1. amorphous phase of GeSe2, reaction Se-Se + H2S → Se-SH + H-Se of one molecule with one Se-Se bond, bond length 2.35 Å at one typical site, Se under attack bonded to 1 Se and 1 Ge, leaving Se to 1 Se and 1 Ge, inclined 94° to the bond: r²SCAN+rVV10 (remark: not checked against measurements; a learned potential made the glass) insertion energy of the intact molecule from the gas phase to a site beside the bond in the empty glass -0.34 eV
2. amorphous phase of Hf2Si2O5N2, reaction Hf-O + NH3 → Hf-NH2 + H-O of one molecule with one Hf-O bond, for a single Hf–O bond of 2.03 Å chosen as representative, the attacked Hf having 5 O and 1 N nearest neighbours and the leaving O having 1 Si and 2 Hf, at 84° and 131° to the bond: PBE0-D3(BJ) on r²SCAN+rVV10 geometries (remark: not checked against measurements; a learned potential made the glass; other bonds change too; the search is unsure in glasses with a metal) insertion energy of the intact molecule from the gas phase to a site beside the bond in the empty glass 0.08 eV
3. amorphous SiOCN network in which 11% of the atoms are hydrogen (simulation cell Si40O40N18C10H14), reaction Si-C + HCl → Si-Cl + H-C of one molecule with one Si-C bond, at a representative 1.88 Å bond, Si site with 2 O, 1 N and 1 C, departing C bonded to 4 Si at 105°, 111° and 122° to the bond: PBE0-D3(BJ) on r²SCAN+rVV10 geometries (remark: not checked against measurements; the glass is a bond-switching model) insertion energy of the intact molecule from the gas phase to a site beside the bond in the empty glass -0.47 eV
4. amorphous phase of Al3O3N, reaction Al-O + NH3 → Al-NH2 + H-O of one molecule with one Al-O bond, attack at Al bearing 3 O and 1 N, one 1.77 Å bond chosen as representative, leaving O attached to 3 Al with its other bonds 112° and 114° from it: PBE0-D3(BJ) on r²SCAN+rVV10 geometries (remark: not checked against measurements; a learned potential made the glass; other bonds change too; the search is unsure in glasses with a metal) insertion energy of the intact molecule from the gas phase to a site beside the bond in the empty glass 0.57 eV
5. hydrogenated amorphous silicon carbide (SiC:H) with 42% H (modelled as Si40C44H60), reaction Si-C + HCl → Si-Cl + H-C of one molecule with one Si-C bond, at one 1.89 Å bond picked for a low product, with the attacked Si bonded to 4 C, and the leaving C to 1 H and 3 Si at angles of 84°, 113° and 116° to the bond: PBE0-D3(BJ) on r²SCAN+rVV10 geometries (remark: not checked against measurements; the glass is a bond-switching model) insertion energy of the intact molecule from the gas phase to a site beside the bond in the empty glass -0.01 eV
6. amorphous phase of HfAl2O5, reaction Hf-O + H2 → Hf-H + H-O of one molecule with one Hf-O bond, one bond selected for low ETS, r = 1.93 Å, CN(attacked Hf) = 7 O, CN(leaving O) = 2 Hf, θ(Hf–O–Hf) = 150°: r²SCAN on r²SCAN+rVV10 geometries (remark: not checked against measurements; a learned potential made the glass; the search is unsure in glasses with a metal) insertion energy of the intact molecule from the gas phase to a site beside the bond in the empty glass 0.67 eV
7. BSG dielectric containing four boron atoms per 15 silicon atoms (represented by Si30B8O72), reaction Si-O + NH3 → Si-NH2 + H-O of one molecule with one Si-O bond, cleavage of one 1.62 Å bond chosen for a low-lying transition state, between an attacked Si bonded to 4 O and a leaving O bonded to 1 B and 1 Si with a bond angle of 126°: r²SCAN+rVV10 (remark: not checked against measurements; the glass is a bond-switching model) insertion energy of the intact molecule from the gas phase to a site beside the bond in the empty glass -0.26 eV
8. amorphous ZnSnO3, reaction Zn-O + H2O → Zn-OH + H-O of one molecule with one Zn-O bond, at one 1.99 Å bond picked as typical, with the attacked Zn bonded to 4 O, and the leaving O to 4 Zn at angles of 90°, 109° and 113° to the bond: r²SCAN on r²SCAN+rVV10 geometries (remark: not checked against measurements; a learned potential made the glass; other bonds change too; the search is unsure in glasses with a metal; the energy may include a settling of the glass) insertion energy of the intact molecule from the gas phase to a site beside the bond in the empty glass -0.09 eV
9. Si30C10O55H30 model of organosilicate glass (SiCOH) with a methyl-to-silicon ratio of 1:3, reaction Si-O + CH3OH → Si-OCH3 + H-O of one molecule with one Si-O bond, scission of a representative 1.6 Å bond, with 4 O around the attacked silicon and 2 Si subtending 147° at the leaving oxygen: r²SCAN on r²SCAN+rVV10 geometries (remark: not checked against measurements; the glass is a bond-switching model) insertion energy of the intact molecule from the gas phase to a site beside the bond in the empty glass -0.05 eV
10. a-C:H (36 at.% H, C96H54), reaction C=C + HBr → C(Br)-CH of one molecule with one C=C bond, at one 1.34 Å bond picked as typical, with the attacked C bonded to 1 H and 2 C, and the double bond's other C to 3 C at angles of 113° and 127° to the bond: PBE0-D3(BJ) on r²SCAN+rVV10 geometries (remark: not checked against measurements; the glass is a bond-switching model) insertion energy of the intact molecule from the gas phase to a site beside the bond in the empty glass -0.13 eV
11. amorphous phase of WO3, reaction W-O + HCl → W-Cl + H-O of one molecule with one W-O bond, at a representative 1.69 Å bond between W and O, attacked W bonded to 5 O, the O that leaves bonded to 1 W: PBE0-D3(BJ) on r²SCAN+rVV10 geometries (remark: not checked against measurements; a learned potential made the glass; its cells are open ones, with large voids; the search is unsure in glasses with a metal) insertion energy of the intact molecule from the gas phase to a site beside the bond in the empty glass 0.12 eV
12. amorphous phase of LaAlO3, reaction Al-O + H2O → Al-OH + H-O of one molecule with one Al-O bond, one typical site, d(Al–O) = 1.75 Å, ∠Al–O–X = 85°, 121° and 126° to this bond, attacked Al coordination 4 O, leaving O coordination 2 Al + 2 La: rev-vdW-DF2 on r²SCAN+rVV10 geometries (remark: not checked against measurements; a learned potential made the glass; other bonds change too; the search is unsure in glasses with a metal) insertion energy of the intact molecule from the gas phase to a site beside the bond in the empty glass 0.63 eV